Computed values

MgZnO2 in P-4m2, at 4 GPa | PBEsol | average volume per atom 11 Å^3/atom